Cu2GaAlS4 (space group I-4) / hybrid DFT (HSE06) / calculated direct band gap: 2.65 eV
copper tantalum oxide CuTaO3 (space group C2/m) / hybrid DFT (HSE06) / V/N: 14.1 A^3/atom
gallium(II) chloride (GaCl2) (space group Pnna) / hybrid DFT (HSE06) / E_f: -1.13 eV atom⁻¹ [measured: formation enthalpy = -168.2 kcal/mol for Ga2Cl4]
lanthanum iridium oxide La2IrO6 (space group P21/c), (100) surface / DFT (r2SCAN) / γ_surf: 0.69 J m-2